Computed values

According to DFT-HSE06, Be₃ZnCd₂Se₃Te₃ (101̄0) in P31m, no. 157 (6.1 Å film) has a calculated minimum direct energy gap of 2.983 eV.
According to DFT-PBEsol, RuFeIr₃ in C2/m, no. 12 has a volume of 13.3 Å3/atom.
According to DFT-HSE06, Ge at the Al position (Ge_Al) in Nb₄AlC₂ in Cmcm, no. 63 (1 in 4) has a near-Fermi-level density of states (DOS, window half-width ≈ 0.4 eV) of 0.325 states/eV per atom.
According to DFT (LDA), RhIn₂ (311) in Fm3̄m, no. 225 (11.4 Å film) (remark: doubtful) has a near-Fermi-level density of states (DOS, window half-width ≈ 0.2 eV) of 0.560 states/eV per atom.
At the TM level, CoFe (110) in Pm3̄m, no. 221 (9.9 Å film) shows a near-Fermi-level density of states (DOS, window half-width ≈ 0.2 eV) of 0.539 states/eV per atom, a spin polarization near EF of -47.03 % and a highest spin magnetic moment among all atomic sites of 2.884 μB.
According to DFT-r2SCAN, Ta at the Nb position (Ta_Nb) in NbRuCu in I4mm, no. 107 (1 in 9) has a substitution energy E_sub of -0.21 eV.
At the WC level, Cs₂TlSb in Imm2, no. 44 shows an enthalpy of formation of -0.48 eV atom⁻¹.
According to rev-vdW-DF2, Cl at the I position (Cl_I) (site 2 of 2) in beta-bismuth(I) iodide in C2/m, no. 12 (1 in 12) has a substitution energy E_sub of -0.34 eV.
At the HSE06@PBE level, the (11-20) surface of hexagonal La2O2S in P-3m1 (6.0 Å film) shows a calculated minimum direct energy gap of 3.478 eV.
According to r2SCAN+rVV10, S at the Cl position (S_Cl) (6-fold site) in RbCl₂ in I4/mmm, no. 139 (1 in 20) has a total magnetic moment per cell of 1 μB and a highest spin magnetic moment among all atomic sites of 0.452 μB.
According to r2SCAN+SOC, HfTi₂Zn₃ (110) in P4/mmm, no. 123 (8.9 Å film) has an E_vac − EF of 4.20 eV.
At the DFT-PBEsol level, a neutral vacant Zr site (Va_Zr) (site 3 of 3) in HfZr₃ in Pmm2, no. 25 (32-atom cell) shows a near-Fermi-level density of states (DOS, window half-width ≈ 0.4 eV) of 1.083 states/eV per atom.
At the DFT-r2SCAN level, a (100) film of Ba2MgF6 (about 8 Å thick (on the ordered crystal's own axes), with Cl for the outermost F) shows an IP of 7.45 eV.
According to DFT-r2SCAN, Ba2UCoO6 in Fm-3m has a volume of 14.5 Å3/atom.
According to OFR2, Ag at the Ni position (Ag_Ni) in CoPt₄Ni₄ in I4/mmm, no. 139 (1 in 12) has a near-Fermi-level density of states (DOS, window half-width ≈ 0.4 eV) of 1.256 states/eV per atom, a spin polarization near EF of -52.37 %, a total magnetic moment per cell of 18.8 μB and a highest spin magnetic moment among all atomic sites of 1.972 μB.
At the HISS level, the (001) surface of BaPt4In6 in I-42m (10.0 Å film) (remark: doubtful: it includes the strain energy of another functional's geometry) shows a surface energy γ of 1.19 J/m2.
According to DFT-r2SCAN, Fe at the Cu position (Fe_Cu) in chalcopyrite copper thiogallate (1 in 8) has an a of 5.324 Å, a c-axis length of 10.53 Å, an average bond length at the dopant site (4 nearest neighbors) of 2.299 Å and a change in average atomic volume of 0.318 %.
At the DFT (LDA) level, a neutral vacant Al site (Va_Al) in NiAl₆ in R3̄, no. 148 (63-atom cell, Ni-rich) (remark: doubtful: it includes the strain energy of another functional's geometry) shows a ΔEf of 0.61 eV.
According to DFT-HSE06, Cd at the Sn position (Cd_Sn) (6-fold site) in tritin tetraoxide in P2₁/c, no. 14 (1 in 12) (remark: doubtful: it includes the strain energy of another functional's geometry) has a substitution energy E_sub of 4.02 eV.
According to DFT-PBEsol, the (110) surface of Ti3IrO in Cmcm (5.7 Å film) (remark: doubtful: the cells may differ in a second way, such as a distortion that only some of them made, so their differences needn't come from the stated change) has a surface energy γ of 2.06 J/m2.
At the N12 level, Ge at the Al position (Ge_Al) (site 1 of 3) in Ru₂Ni₃PtAl₆ in P4/mmm, no. 123 (8.33% Ge) shows a near-Fermi-level density of states (DOS, window half-width ≈ 0.4 eV) of 0.434 states/eV per atom.
At the DFT (LDA) level, a neutral vacant Cd site (Va_Cd) in CdZnSe₂ in Pmn2₁, no. 31 (32-atom cell) (remark: doubtful: the moment doesn't fit the electron count, so bands are partly filled on this k-mesh) shows a total magnetic moment per cell of 0.650 μB and a highest spin magnetic moment among all atomic sites of 0.099 μB.
According to DFT-HSE06, Ti5Co in P63/mmc (remark: doubtful: it includes the strain energy of another functional's geometry) has an enthalpy of formation of 0.03 eV atom⁻¹.
At the r2SCAN+D3(BJ) level, nickel diselenide in P3̄m1, no. 164 shows a near-Fermi-level density of states (DOS, window half-width ≈ 0.2 eV) of 0.433 states/eV per atom and an average Fermi velocity of 4.905 10⁵ m/s.
At the DFT (LDA) level, a neutral vacant Sb site (Va_Sb) (site 1 of 3) in B₆P₂AsSb₃ in P3m1, no. 156 (48-atom cell, from the pure elements) (remark: doubtful: it includes the strain energy of another functional's geometry) shows a ΔEf of 4.90 eV.
At the r2SCAN+D3(BJ)-ATM level, Sr at the Nb position (Sr_Nb) in wolframite-type indium orthoniobate (1 in 4) shows a total magnetic moment per cell of 3 μB and a highest spin magnetic moment among all atomic sites of 0.653 μB.
At the r2SCAN+rVV10 level, CoNiAl₆ (112̄0) in R3m, no. 160 (6.9 Å film) shows a magnetization M of 0.28 μB/atom.
At the DFT-PBEsol level, Ti₅Co₄Al (110) in P4/mmm, no. 123 (8.1 Å film) shows a surface energy γ of 1.93 J/m2.
At the BEEF-vdW level, Mg₅IrPd₄ in P4/mmm, no. 123 (remark: doubtful: it includes the strain energy of another functional's geometry) shows an enthalpy of formation of -0.65 eV atom⁻¹.
At the optB88-vdW level, Cs₂TcBr₆ (110) in Fm3̄m, no. 225 (3.7 Å film) (remark: doubtful: it includes the strain energy of another functional's geometry) shows a surface energy γ of 0.25 J/m2.
According to DFT-PBEsol, Sc₂MnNiO₆ (010) in P2₁/c, no. 14 (10.7 Å film) (remark: not the ground state) has a calculated band gap of 0.27 eV.
At the vdW-DF-C09 level, HfTiZr₂Se₂O₁₀ in Cm, no. 8 (remark: doubtful: it includes the strain energy of another functional's geometry) shows an enthalpy of formation of -2.56 eV atom⁻¹.